Calculated properties

r²SCAN gives Cu5Au (Cm) an ωp of 7.57 eV, a square root of the mean-square Fermi velocity of 9.52 ×10⁵ m/s, a figure of merit ρ0λ of 8.65 ×10⁻¹⁶ Ω m², a minimum unscreened plasma frequency of 6.98 eV, a largest principal plasma frequency of 8.01 eV and a figure of merit ρλ along the optimal transport axis of 8.30 ×10⁻¹⁶ Ω m². r²SCAN predicts that Y2BiIrO8 (Cmmm) has a n(Ir 5d) per atom summed over filled states of 6.2, an occupied Ir 5d band centre relative to the VBM of -4.21 eV, a n(O 2p) per atom summed over filled states of 4.9 and an occupied O 2p band centre relative to the VBM of -2.86 eV. r²SCAN predicts that CeRhIrGe2 (P4/nmm) has a Ce 5d partial density of states at the Fermi level per eV per Ce atom of 0.52, a Ce 4f partial density of states at the Fermi level per eV per Ce atom of 1.33, a Rh 4d partial density of states at the Fermi level per eV per Rh atom of 0.34, an Ir 5d partial density of states at the Fermi level per eV per Ir atom of 0.36, a Ge 4s partial density of states at the Fermi level per eV per Ge atom of 0.026 and a Ge 4p partial density of states at the Fermi level per eV per Ge atom of 0.28. r²SCAN gives CaAuZn11 (C2/m) an elastic stiffness constant C46 of 2.6 GPa. r²SCAN gives ZrZnGe2 (P4/nmm) a reflectance (λ = 450 nm) of 51 %, a reflectance (λ = 550 nm) of 53 %, a reflectance (λ = 633 nm) of 56 % and a reflectance (λ = 650 nm) of 57 %. r²SCAN predicts that Y2ZnSnGe (Pmmn) has a shear elastic modulus of 42.0 GPa, a Young's modulus of 105 GPa, a Poisson's ratio (μ) of 0.25, a mass per unit volume of 5.92 g/cm³, a bulk modulus of 70.3 GPa and an AU of 0.15. r²SCAN+U gives FeCrO3 (R-3) a depth of the opposite-spin VBM below the overall VBM of 0.82 eV and a conduction band edge splitting ΔEc between spin channels of 2.01 eV. r²SCAN gives Rh2IrPd (R-3m) (remark: metallic, and in good metals electrons carry most of the heat) a B/G ratio of 2.02, a vl of 5.52 km s⁻¹, a shear wave velocity of 3.02 km s⁻¹, a Debye sound velocity vD of 3.37 km s⁻¹, a Debye temperature θD of 415 K and a theoretical minimum κL of 1.1 W/(m·K). r²SCAN predicts that Ca2MgAu3Ga4 (P-4m2) has a density of states at the Fermi energy including spin-orbit interaction of 0.45 per eV per atom. r²SCAN gives recoil-free γ-ray resonance absorption by gadolinium-155 in GdHfN2 (R-3m) a Gd IS (vs. SmPd3 source) of 0.50 mm/s, a Gd quadrupole coupling constant of -4.46 mm/s, a Vzz at the Gd nucleus of -10.1 ×10²¹ V/m² and an electric field gradient asymmetry η at the gadolinium nucleus of 0.03. r²SCAN shifted to the HSE06 gap predicts that NaSi2BO6 (C2/c) has a threshold energy for direct absorption of 1 per micrometer of 7.96 eV, a calculated absorption onset relative to the band gap of 0.86 eV, a threshold energy for direct absorption of 10 per micrometer of 9.11 eV, a direct contribution to the absorption coefficient at 589 nm of 0.00 per μm and a maximum theoretical PV efficiency for a 0.5-micrometer-thick absorber (direct absorption only) of 0.0 %. r²SCAN gives Sc4Pt2Sn (P6_3/mmc) a mean Bader charge on scandium atoms of 1.54 e, a mean Bader charge on platinum atoms of -2.17 e and a mean Bader charge on tin atoms of -1.82 e. r²SCAN+rVV10 shifted to the HSE06 gap gives CsPbHoBr6 (P312) a refractive index in the long-wavelength limit of 1.83, an electronic dielectric constant of 3.35, a refractive index at 589 nm of 1.88, an optical birefringence (λ → ∞) of 0.037, a 589 nm birefringence of 0.046 and a reciprocal dispersive power of 22. r²SCAN predicts that Pd4In3Al (R3) has an optical dielectric constant (real part, 633 nm) of -4.8 and an imaginary part of the dielectric constant at a wavelength of 633 nm of 22. r²SCAN gives Co2BeGe (Fm-3m) an average Bader volume per Co atom of 12.9 Å³, an average Bader volume per Be atom of 2.2 Å³ and an average Bader volume per Ge atom of 12.5 Å³. r²SCAN+U shifted to the HSE06 gap gives NaMnInF6 (P4_2nm) an ordinary refractive index at 589 nm of 1.46 and a n (E ∥ c, λ = 589 nm) of 1.48.